First-principles data

amorphous SiO2 with 4.1 OH per nm², reaction O-H* + Ru(tmm)(CO)3 → O-Ru(CO)3(tmm·H)* (Ru(tmm)(CO)3 = tricarbonyl(trimethylenemethane)ruthenium) at a full inhibitor layer of butyltrihydroxysilane (bound by Si(nBu)(OH)3 + H* → SiC4H11O2* + H2O; 2.8 per nm²), 1.45 nm² cell
functional: HSE06-D3(BJ)//r2SCAN+rVV10
remark: not checked against measurements; one patch of a glass that a learned potential made; the slab has a lower form
E(adsorbed products) − E(separated reactants): -0.15 eV

decomposition of surface-bound CHCHO to surface-bound C2H2 and oxygen adatom on Mo(321)
functional: r2SCAN+rVV10//rev-vdW-DF2
remark: not checked against measurements
ΔEr (each adsorbed species calculated separately): -2.00 eV

reaction CH2C(O)CHC(CH2)O* + O* → CH2C(O)CHC(CH)O* + OH* on the Ru(0001) surface
functional: optB88-vdW//rev-vdW-DF2
remark: not checked against measurements
ΔEr (each adsorbed species calculated separately): 1.26 eV

decomposition of surface-bound CH3C(CH3)OH to surface-bound CH3C(CH2)OH and hydrogen adatom on Ir(111)
functional: rev-vdW-DF2
remark: not checked against measurements
ΔEr (each adsorbed species calculated separately): -0.34 eV

elementary step SiH3CH3* + * → CH3* + SiH3* on Cu(111)
functional: rev-vdW-DF2
remark: not checked against measurements
ΔEr (each adsorbed species calculated separately): 0.44 eV

a-HfO2 slab with 6.7 surface OH per nm², reaction O-H* + Hf(NMe2)4 → O-Hf(NMe2)3* + HNMe2 (Hf(NMe2)4 = tetrakis(dimethylamido)hafnium) at a full inhibitor layer of methanethiol (bound by MeSH + OH* → CH3S* + H2O; 3.3 per nm²), 1.19 nm² cell
functional: rev-vdW-DF2//r2SCAN+rVV10
remark: not checked against measurements; one patch of a glass that a learned potential made
E(adsorbed products) − E(separated reactants): -1.36 eV
net reaction energy with reactants and products at infinite separation: -0.89 eV

bare TiN(100), reaction HfCl4 → HfCl4* (between the inhibitors) at a full inhibitor layer of acetylacetone (enol) (bound by Hacac → C5H7O2* + ½ H2; 3.4 per nm²), less one molecule per cell,, 1.78 nm² cell
functional: rev-vdW-DF2//r2SCAN+rVV10
remark: not checked against measurements
E(adsorbed products) − E(separated reactants): -1.71 eV

CCHCHCCHC* dissociation into CCHCHC* and CHC* on N-precovered Rh(111) (4.0 N/nm²), 1.01 nm² cell
functional: optB88-vdW//rev-vdW-DF2
remark: not checked against measurements; the layer rearranges into a higher form than its reference, and a lower one may exist
ΔEr (each adsorbed species calculated separately): 0.42 eV